Compound  Space group  Case  expt.  Method  Remark  Result
cubic VPtGa  F-43m, no. 216  -  -  r2SCAN  -  electron band mass 0.24 mₑ
hexagonal CaNiAg4  P-6m2, no. 187  -  -  SevenNet-0 (machine-learned potential)  -  VRH shear modulus G 23.09 GPa; VRH Young's modulus 62.98 GPa; C11 102.4 GPa; C12 59.66 GPa; C13 58.41 GPa; C33 144.2 GPa
trigonal InGa2Al3As6  P3m1, no. 156  -  -  PBEsol  without LO-TO splitting  highest Γ-point phonon frequency 373 cm⁻¹
rhombohedral CuSiPS  R3m, no. 160  -  -  AFQMC  -  atomization energy per atom 4.162 eV atom⁻¹
GaBP2  P3m1  -3% biaxial strain in the (0001) plane  -  PET-OMAD-S+D3(BJ) (machine-learned potential)  without LO-TO splitting  highest Γ-point phonon frequency 742 cm⁻¹
SnGe5S2Te4  Cm  -2% uniaxial strain along [100]  -  r2SCAN  doubtful: the cells may differ in a second way, such as a distortion that only some of them made, so their differences needn't come from the stated change  min. optical phonon freq. at Γ (imag. as negative) 30.84 cm⁻¹
Ba2SSe  P4/mmm  -  -  SCAN  -  cell volume per atom 35.1 Å3/atom
InAl4P5  R3m  at 4.5 GPa  -  PET-OMAD-S (machine-learned potential)  -  cell volume per atom 20.3 Å3/atom
monoclinic HfZrSb  C2/c, no. 15  -  -  MACE-MPA-0 (machine-learned potential)  -  VRH shear modulus G 38.22 GPa; VRH Young's modulus 103.5 GPa; maximum zone-centre vibrational frequency of the computational cell 216.1 cm⁻¹; mixing enthalpy with respect to I4/mmm Zr2Sb and I4/mmm Hf2Sb 2.124 meV/atom; isotropic Poisson ratio (VRH) 0.354; polycrystalline longitudinal sound velocity 4.172 km/s
tetragonal CuGaSiSe4  I-4, no. 82  -  -  PET-OMAD-S (machine-learned potential)  -  C44 39.15 GPa; isotropic Poisson ratio (VRH) 0.246; polycrystalline longitudinal sound velocity 3.987 km/s; shear sound speed (polycrystalline) 2.314 km/s; θ_D^el 270.5 K
cubic MnZn4  Im-3m, no. 229  -  -  PBEsol  not the ground state  bulk modulus B 62 GPa
orthorhombic BaO2  Cmcm, no. 63  uniaxially strained by -1.2% along [010]  -  B3LYP  -  computed band-gap energy 4.50 eV
trigonal LiScSeTe  P3m1, no. 156  -  -  PBEsol  -  min. optical phonon freq. at Γ (imag. as negative) 91.30 cm⁻¹; relative permittivity ε_r (electronic contribution, averaged over directions) 8.413; mean phonon thermal conductivity κ_ph at a temperature of 300 K 5.087 W/m·K; phonon thermal conductivity κ_ph in the plane normal to c at 300 K 6.653 W/m·K; lattice thermal conductivity parallel to c (300 K) 1.954 W/m·K; average lattice thermal conductivity of the isotopically pure crystal at 300 K 5.165 W/m·K
hexagonal Hf2InN  P6_3/mmc, no. 194  -  -  rev-vdW-DF2  -  E_f -1.14 eV atom⁻¹
tetragonal CdAs2  I4_122, no. 98  uniaxially strained by +1.6% along [001]  unstrained CdAs2 (I4122): band gap = 1.0 eV (approximate value, crystalline)  r2SCAN50  -  computed band-gap energy 2.97 eV
tetragonal BaPtZn2Ga  I4mm, no. 107  -  -  PET-OMat-S (machine-learned potential)  -  C44 23.02 GPa; isotropic Poisson ratio (VRH) 0.383; polycrystalline longitudinal sound velocity 3.026 km/s; shear sound speed (polycrystalline) 1.317 km/s; θ_D^el 157.5 K
tetragonal ScCuRhSi2  I-4m2, no. 119  -  -  SevenNet-l3i5 (machine-learned potential)  -  cell volume per atom 15.1 Å3/atom
hexagonal Ti3GaN2  P6_3/mmc, no. 194  -  -  PBEsol  -  intrinsic resistivity at 300 K 63.4 μΩ-cm
MgSnPAs  R3m  -  -  MACE-MPA-0 (machine-learned potential)  -  cell volume per atom 27.0 Å3/atom
orthorhombic B4PAsSb2  Amm2, no. 38  -  -  r2SCAN  -  distance from Sb to its farthest first-shell neighbor 2.254 angstrom
rhombohedral ZnCd3S2Se2  R3m, no. 160  -  -  HSE06  -  computed band-gap energy 0.43 eV
cubic Ca3MgSe4  Pm-3m, no. 221  -  -  PBEsol  -  computed band-gap energy 1.16 eV
ScInAl2N4  R-3m  at 2.5 GPa  -  SOGGA  -  computed minimum direct band gap 2.288 eV
rhombohedral Zn2TiPbO6  R3, no. 146  -  -  PBEsol  -  VRH shear modulus G 61.30 GPa; VRH Young's modulus 164.0 GPa; C11 278.2 GPa; C12 146.4 GPa; C13 113.6 GPa
Sn5Se3Te2  Immm  on the lattice of Pb5Se3Te2  -  r2SCAN  without LO-TO splitting  highest Γ-point phonon frequency 133 cm⁻¹
Cr4In  I4/m  -  -  r2SCAN+rVV10  -  density of states within about 0.2 eV of the Fermi energy 0.761 states/eV per atom
Cs3AuO  Pm-3m  -  -  B1WC  doubtful  computed minimum direct band gap 0.945 eV
orthorhombic In2Ga2AsSb3  Pmm2, no. 25  -  -  SG4  -  VRH shear modulus G 23.56 GPa; VRH Young's modulus 61.10 GPa; isotropic Poisson ratio (VRH) 0.297; H_V (empirical estimate) 3.557 GPa; polycrystalline longitudinal sound velocity 3.805 km/s; shear sound speed (polycrystalline) 2.045 km/s
MgTaGe  P4/nmm  -  -  PET-OMAD-S (machine-learned potential)  -  VRH shear modulus G 46.51 GPa; VRH Young's modulus 120.6 GPa; C11 138.4 GPa; C12 105.0 GPa; C13 48.79 GPa; C33 205.8 GPa
zinc blende InP  F-43m, no. 216  uniaxially strained by +2.4% along [110]  unstrained InP (cubic (-43m), F-43m): band gap = 1.35 eV  HSE06  -  computed minimum direct band gap 1.218 eV
cubic CrAg3S4  P-43m, no. 215  -  -  PBEsol  without LO-TO splitting  highest Γ-point phonon frequency 377 cm⁻¹
tetragonal CaHfPt2  P4/mmm, no. 123  cell parameters taken from CaHfNi2  -  PBEsol  -  intrinsic resistivity at 300 K 12.4 μΩ-cm